compound	space group	theory	shear modulus (Hill average) [GPa]	Young's modulus (Hill average) [GPa]	Poisson's ratio (Hill average)	longitudinal speed of sound in a polycrystal [km/s]	transverse speed of sound in a polycrystal [km/s]	elastic Debye temperature [K]
Cd5ZnS4Se2	#8	Stillinger-Weber (force field)	37.16	92.88	0.250	4.681	2.704	306.1
Ta2SiC	#71	PET-MAD-S 1.6 (machine-learned potential)	54.32	144.7	0.332	4.360	2.187	298.2